Calculated properties

Q: What does r²SCAN give for a Ga atom (bonded to 4 O at 1.81 to 1.88 Å) (the higher in coupling of 2 such) in In-Ga-Zn oxide (amorphous, 3:2:1 metal atomic ratio) (quenched structure 4, no defects) (remark: such values missed their lab check; a learned potential made the glass)?
A: The NQCC C_Q for Ga-71 is 12.7 MHz and the electric field gradient asymmetry parameter is 0.55.

Q: What does HSE06-D3(BJ)//r2SCAN+rVV10 give for the reaction C2H4(g) → C2H4* (addition to dangling bonds; one C atom bonds to each site) at the two atoms of one dimer (bare Si and bare Si) on 3C-SiC(001)-2x1, H-covered except at the site (A = 1.52 nm² per surface cell) (remark: not checked against measurements; its electronic state is in doubt; one of the step's bonds has already formed)?
A: The adsorption energy of the reactant before it reacts (negative values mean binding) is -1.21 eV.

Task: estimate the collision-limit rate theory on ωB97M-V//ωB97X-D3(BJ) result for the gas-phase ligand exchange Zr(CH3)2F2 + Al(CH3)3 → Zr(CH3)3F + Al(CH3)2F (remark: not checked against measurements; no saddle was found, and the real rate may be far lower).
Answer: base-10 logarithm of an upper limit to the limiting high-pressure rate constant k∞ in cm³ molecule⁻¹ s⁻¹ at 100 °C -13.8, base-10 logarithm of an upper limit to the limiting high-pressure rate constant k∞ in cm³ molecule⁻¹ s⁻¹ at 200 °C -12.8, base-10 logarithm of an upper limit to the limiting high-pressure rate constant k∞ in cm³ molecule⁻¹ s⁻¹ at 300 °C -12.0 and base-10 logarithm of an upper limit to the limiting high-pressure rate constant k∞ in cm³ molecule⁻¹ s⁻¹ at 400 °C -11.5

Q: What does optB88-vdW on rev-vdW-DF2 geometries give for an ordered monolayer of the carboxylic acid C19H38O2 (R-COOH → RCOO* + H*, R = octadecyl, H* on a surface anion) on adsorbate-free RuO2(110) (coverage 3.4 molecules nm⁻², 2 per surface cell) (remark: not checked against measurements; r2SCAN+rVV10's magnetism here may be an artefact; without spin, though the layer may be magnetic)?
A: The monolayer formation energy per molecule from the uncoated substrate and the vapor (negative values favorable) is -4.51 eV.

Task: estimate the r²SCAN result for an O atom (bonded to 1 In, 1 Ga and 2 Zn; 2.88 Å from the defect) at an O vacancy holding one H (charge -1; as H on metal; the missing O was bonded to 1 In, 2 Ga and 1 Zn; nearest metals Zn at 1.9 Å, Ga at 1.9 Å, In at 2.5 Å, Ga at 2.9 Å and Ga at 3.1 Å) in amorphous InGaZnO4 (a-InGaZnO4) (remark: not checked against measurements; a learned potential made the glass; it may ionize in a larger cell; metals trap two of the electrons, and in HSE06 such forms are almost never as stable as charge +1; includes a lasting rearrangement of the glass; without the cell's charged background, about 0.2 eV higher per unit of positive charge; with the core hole its sign may differ).
Answer: initial-state O 1s core-level shift (CLS) from the mean O binding energy in the defect-free film 0.80 eV and O 1s BE shift (initial state only, same atom, defective minus pristine) 0.21 eV

Q: What does r2SCAN+rVV10 give for the band of the Si-O stretch of OH bonded to Si (mixed with the bend of OH bonded to Si; motion of the slab's own bonds; 5 modes per cell) at the reacting site before the step O-SiMe3* + HfCl4 → O-HfCl3* + SiMe3Cl (earlier: SiMe3(NMe2) binds at O-H and loses NMe2 as HNMe2) on Q³ α-cristobalite SiO2(101) surface (4.9 SiOH nm⁻²) (in-plane cell area of 1.6 nm²) (remark: not checked against measurements)?
A: The IR intensity per cell with the field normal to the surface is 430 km/mol.

Q: What does PBEsol ΔSCF on r2SCAN geometries give for the (C_O–La_Hf) defect complex in m-hafnium dioxide (charge +3, on the O site with 3 Hf at 2.04 to 2.14 Å, atom: O with 2 Hf at 1.96 to 2.11 Å and 1 La at 2.39 Å, 2.4 Å from the defect) (remark: such values missed their lab check)?
A: The oxygen 1s core-electron binding energy minus its value at the same site in the defect-free lattice is 0.54 eV and the O 1s binding energy minus its site-averaged value in the defect-free lattice is 0.30 eV.

Q: What does r2SCAN+rVV10 give for a single Ag adatom on Ta(110) under 3% of biaxial compression (remark: this method missed its lab check on metal adatoms)?
A: The atomic adsorption energy with respect to the isolated atom (negative means binding) is -3.513 eV.

Q: What does r2SCAN on r2SCAN+rVV10 geometries give for an O atom (in HO2; bonded to H and O) of the adsorbed product of the step OH* + H2O2 → OOH* + H2O on hydroxylated β-Ga2O3(010), with 5.8 terminal OH and 5.8 bridging OH per nm² (coverage 0.73 per nm²) (remark: the product may have lower forms)?
A: The ground-state Bader charge of O is -0.67 e.

Q: What does detailed balance with unit sticking on rev-vdW-DF2 give for Al(N(CH3)2)2Cp adsorbed on the Al termination of Ni2Al3(10-11) (remark: this method missed its lab check on binding energies; an adsorbate's ring lies on the surface, and has nearly left its metal)?
A: The lg(k_des/s⁻¹) at T = 200 °C is -13.1, the lg(k_des/s⁻¹) at T = 300 °C is -7.0 and the lg(k_des/s⁻¹) at T = 400 °C is -2.7.

Q: What does PBEsol on HSE06 geometries give for Fe on Hf's site in HfSiO4 [I41/amd] (charge +1, spin 7/2, about C1 symmetry, nucleus: Si with 4 O at 1.60 to 1.66 Å, 3.32 Å from the atom with the most spin) (remark: not a gapped ground state in this method)?
A: The Voronoi spin population of the atom is -0.002 electrons.

Q: What does RPBE give for a single Co adatom at a close-packed step of Rh(100) (remark: the same calculation in r2SCAN+rVV10 missed its lab check on metal adatoms)?
A: The atomic adsorption energy at the ascending step edge, relative to the free atom (negative if bound) is -4.106 eV.